PBE gives CsGeI2Br (Pmmm) (+1% uniaxial strain along [100]) (remark: doubtful) an electron effective mass m* of 0.21 m_0.
PBEsol predicts that CdMnBa2O4 (P4/mmm) ((001) biaxial strain, ε∥ = +2.4%, ε⊥ = 0) (remark: doubtful) has an E_strained − E_unstrained of 11.66 meV per atom.
r²SCAN gives Si9Ge3N16 (P1) (-0.5% (100) biaxial strain) an E_strained − E_unstrained of 0.806 meV per atom and a ⟨σ∥⟩ (tension positive) of -2.379 GPa.
LDA gives LaO (Fm-3m) (on the lattice of SmO) a computed Eg of 0.00 eV. Experiment gives unstrained LaO (NaCl type, Fm-3m) a band gap of 0 eV (metallic, no gap).
GLLB-SC gives ZrHf3S8 (C2/m) (+3% strain applied along the [001] axis) a computed direct gap Eg,dir of 1.786 eV.
BLYP predicts that caesium lead triiodide (Pm-3m) has a computed Eg of 1.71 eV.
LAK gives Al2PtTi (Fm-3m) a net magnetic moment μ of 0.56 μB per atom.
PBE gives Al3P2As (P3m1) a direction-averaged hole mass mh (harmonic mean) of 0.315 m_0.